Simulation summary

1. α-cristobalite SiO2(101) with 4.9 single silanols per nm², reaction O-Ta(NMe2)3(OH)* + H2O → O-Ta(NMe2)2(OH)2* + HNMe2 (co-reactant's ligand exchange; following O-H* + Ta(NMe2)5 → O-Ta(NMe2)4* + HNMe2 and then O-Ta(NMe2)4* + H2O → O-Ta(NMe2)3(OH)* + HNMe2; the grafted Ta is bonded to one O of the surface), 1.63 nm² cell: HSE06-D3(BJ)//r²SCAN+rVV10 with a ωB97M-V cluster correction (remark: r2SCAN+rVV10 missed its lab check on barriers) energy barrier relative to the adsorbed reactants 0.57 eV, E(TS) − E(separated reactants) -0.43 eV, reverse activation barrier E_a,r with respect to the adsorbed products 1.17 eV, overall kinetic barrier (largest E_later − E_earlier over all pairs of states, counting desorption) 1.00 eV
2. Br/Ge(100)-(2×1) with Br-Ge-Ge-Br dimers, etch step (*Ge)2(*GeBr)GeBr + HF(g) → (*Ge)2(*GeBr)GeF + HBr(g) (HF replacing Br), 1.28 nm² supercell: HSE06-D3(BJ)//r²SCAN+rVV10 with a ωB97M-V cluster correction (remark: r2SCAN+rVV10 missed its lab check on barriers) activation barrier relative to the adsorbed reactants 1.35 eV, ΔE‡ measured from the separated reactants 1.15 eV, reverse activation barrier with respect to the adsorbed final state 0.78 eV, overall barrier height (greatest energy of any state above any preceding one, desorption steps included) 1.35 eV